Computed values

ScInN$_{2}$ (space group R$\bar{3}$m) / revPBE / average electron effective mass: 0.71 m_0